MgYInCu in F-43m, on the lattice of MgYAgCu by LDA => density of states within about 0.2 eV of the Fermi level 0.331 states/eV per atom, mean Fermi velocity 7.603 10⁵ m/s